First-principles data

[DFT-PBE] CaNH (Pnma, orthorhombic): theoretical least direct gap = 1.91 eV
[DFT-r2SCAN] YMgOs₄B₄ (F222, orthorhombic), without spin polarization: formation energy = -0.30 eV per atom